Calculated properties

* Ti₃Si₃Mo₂Ru₄ in I4/mmm: r2SCAN+SOC formation energy -0.68 eV per atom
* In₄GaAl₃As₈ in P-4m2: SCAN (remark: doubtful: it includes the strain energy of another functional's geometry) formation energy -0.42 eV per atom
* LaHTeSe in Pm: r2SCAN+D3(BJ) formation energy -1.25 eV per atom
* ScPt₇ in Fm-3m: DFT (LDA) formation energy -0.54 eV per atom
* TiNiZnIn in F-43m: MACE-MPA-0 (machine-learned potential) formation energy -0.19 eV per atom
* IrNiSn₄ in P4/mmm: DFT-HSE06 formation energy -0.29 eV per atom
* Ba₂Se₃ in Cmc2₁: MS1 formation energy -1.74 eV per atom
* Cu2CdPbSTe3 in Cm: BEEF-vdW formation energy -0.21 eV per atom
* LiFeF₆ in P312: BLYP (remark: doubtful: it includes the strain energy of another functional's geometry) formation energy -2.21 eV per atom
* Rh₃AuAl₄ in P4/mmm: WC (remark: doubtful: it includes the strain energy of another functional's geometry) formation energy -0.91 eV per atom
* PdNb₂S₄Te₂ in C2/m: r2SCAN+D3(BJ) formation energy -0.86 eV per atom
* SrZrO₂Te in P4mm: rSCAN formation energy -2.86 eV per atom
* NaSrAlH6 in F-43m: DFT-HSE06 formation energy -0.34 eV per atom
* BaMgCu₂Si₂ in P-3m1: DFT-HSE06 formation energy -0.26 eV per atom
* Cd3Pt4Ag in I4/mmm: PET-OMAD-S (machine-learned potential) formation energy -0.24 eV per atom
* Hf₃CN in R3m: DFT-r2SCAN formation energy -1.28 eV per atom
* LaRu₂BGe₂ in P4/mmm: AM05 formation energy -0.59 eV per atom
* half-Heusler NbRuSb in F-43m: DFT-PBEsol formation energy -0.41 eV per atom
* YAuTe2 in R-3m: DFT (LDA) formation energy -0.55 eV per atom
* Ti3TaAl2N2 in P3m1: DFT-HSE06 (remark: doubtful: it includes the strain energy of another functional's geometry) formation energy -1.15 eV per atom
* LaAgSe2 in P2/m: PET-OMat-S (machine-learned potential) formation energy -1.30 eV per atom
* TaRuNiCu in Pmmm: PET-OMat-S (machine-learned potential) formation energy -0.21 eV per atom
* Cu2AuAsSe4 in I-42m: rev-vdW-DF2 (remark: doubtful: it includes the strain energy of another functional's geometry) formation energy -0.04 eV per atom
* Cd2SnSiBi4 in I-4: DFT-r2SCAN formation energy 0.13 eV per atom